Simulation summary

Crystal; Space group; System; Method; Remark; Result
(001)-oriented CuCl2 surface; -; reaction Cu(tfac)* + Cl* → Cu vacancy + CuCl(tfac)(g) (tfac = trifluoroacetylacetonate) at a top Cu atom (originally bonded to 4 Cl), 1.67 nm² cell; r2SCAN+rVV10; "not checked against measurements; a lower magnetic state may exist"; desorption energy of the volatile etch product 1.92 eV
β-Si3N4; P63/m; Pb on Si's site, charge -1, spin 1/2, about Cs symmetry; r2SCAN on HSE06 geometries; this charge is never the stable one; "net unpaired spin on all nitrogen atoms combined 0.65 electrons; net unpaired spin on all lead atoms combined 0.29 electrons; net unpaired spin on all silicon atoms combined 0.06 electrons"
dissociation of adsorbed SiH3CH3 into adsorbed CH3 and SiH3 on the Si-terminated (112) surface of tetragonal MoSi2 carrying 4.0 N(CH3)2 per nm²; -; 1.24 nm² cell; harmonic transition-state theory on optB88-vdW//rev-vdW-DF2; "the same calculation in rev-vdW-DF2 missed its lab check on clean surfaces' barriers; an adsorbed state may be short-lived; the barrier may be too low, as DFT didn't follow the whole path"; base-10 logarithm of the per-site reverse rate constant in s⁻¹ at 300 °C and unit coverages -3.4
cassiterite (tin dioxide); -; aluminum-zinc pair (Al_Sn–Zn_Sn), charge -2, spin 1/2, about Cs symmetry, nucleus: Sn with 6 O at 2.06 to 2.10 Å, 3.56 Å from the atom with the most spin; HSE06 hybrid DFT; -; spin density integrated over the atom's Voronoi cell 0.000 electrons
hexagonal boron nitride; -; aluminum-nitrogen pair (Al_B–N_B), at the measured lattice, charge -1, spin 1/2, about C1 symmetry, nucleus: N with 3 B at 1.44 to 1.50 Å, 1.5 Å from the atom with the most spin; PBEsol on HSE06 geometries; "this charge is never the stable one; a lower, rearranged state exists"; "¹⁴N isotropic hyperfine coupling constant 21.8 MHz; ¹⁴N anisotropic hyperfine constant b (A∥ = a + 2b) 3.54 MHz; CQ(¹⁴N) 0.93 MHz; spin density integrated over the atom's Voronoi cell 0.076 electrons"
Ge(111) surface with each topmost Ge atom bonded to one H atom; -; etch step (*Ge)SiHCl2 + H2O(g) → *GeH + SiHCl2(OH)(g) (H2O breaking the last Si-Ge back bond), 1.25 nm² cell; r2SCAN+rVV10; -; "change in the slab's outward dipole per simulation cell on going from the unreacted surface to the saddle point 0.29 e Å; transition-state Hirshfeld charge of the reacting germanium atom -0.08 e; transition-state Hirshfeld charge of the reacting silicon atom 0.37 e; transition-state Hirshfeld charge of the reacting oxygen atom -0.13 e; transition-state Hirshfeld charge of the reacting hydrogen atom 0.10 e; change in supercell dipole along the outward surface normal, from the pre-reaction surface to the post-reaction surface free of gaseous products 0.15 e Å"
silicon (Si); -; gold-manganese pair (Au_Si–Mn_i), charge +1, spin 3/2, about C3v symmetry, nucleus: Au with 4 Si at 2.34 to 2.50 Å and 1 Mn at 2.57 Å, part of the defect, 2.57 Å from the atom with the most spin; DD-PBE0 on HSE06 geometries; "may be spin-contaminated; sensitive to the k-mesh"; spin density integrated over the atom's Voronoi cell -0.193 electrons
clean Si0.25Ge0.75(001)-2×1 slab; -; band of the antisymmetric As-H stretch of AsH2 bonded to Si (one mode per cell) at the reacting site after the step AsH3(g) → AsH2* + H* (at the two atoms of one dimer (bare Si and bare Si)), 2.5 nm² cell; r2SCAN+rVV10; the product may have lower forms; "mean bond distance of the stretching bonds 1.525 Å; axial component of the bond's Cartesian interatomic force constant 16.4 eV/Å²"
Cl/Si0.5Ge0.5(100)-(2×1) at a coverage of 1 Cl per dimer atom; -; one impact of a neutral 50 eV Ar atom, incident along the normal, aimed at a point 0.1 Å from the highest Si atom, on a line that passes 0.64 Å from Cl 1.9 Å above the top and 0.10 Å from Si at the top, slab at 0 K, depths below the host's highest atom, negative above it; r2SCAN molecular dynamics; one trajectory, not a mean; "nearest-neighbor distance dNN of the projectile at 0.8 fs 3.68 Å; nearest-neighbor distance dNN of the projectile at 5 fs 3.04 Å; nearest-neighbor distance dNN of the projectile at 9.2 fs 2.42 Å; nearest-neighbor distance dNN of the projectile at 13.5 fs 1.83 Å; nearest-neighbor distance dNN of the projectile at 18.5 fs 1.44 Å; nearest-neighbor distance dNN of the projectile at 26 fs 2.00 Å"
amorphous In-Ga-Zn oxide (In:Ga:Zn = 2:1:3); -; "O atom (bonded to 1 In and 3 Zn; 3.20 Å from the defect) at an O vacancy holding two H (charge 0; as two H on metals; the missing O was bonded to 4 In; nearest metals In at 2.2 Å, In at 2.3 Å, In at 2.4 Å, In at 2.8 Å and Zn at 3.0 Å)"; LAK on r2SCAN geometries; "such values missed their lab check; a learned potential made the glass"; ¹⁷O quadrupolar coupling constant C_Q 1.19 MHz
Ir growth on Ir(211) by thermal ALD with alternating Ir(C2H4)2Cp and N2H4 pulses; -; doses: 10 Pa for 2 s then 100 Pa for 10 s, with 5 s purges; a mean-field microkinetic model on rev-vdW-DF2 (worse than guessing on published processes); "this model missed its lab check; every site acts as a step edge in the model; the precursor already loosens a ligand as it lands; the model has no sink for the precursor's carbon, so any that stays limits growth; self-limited growth, with solid C favoured"; "net growth per cycle of iridium at a deposition temperature of 100 °C 3.6 atoms/nm²; net growth per cycle of iridium at a deposition temperature of 300 °C 0.28 atoms/nm²"
CH on S's site in free-standing monolayer 1T-ZrS2; -; -; r2SCAN+rVV10; not checked against measurements; formation energy when neutral (from graphite, H2 gas and α-S) 4.02 eV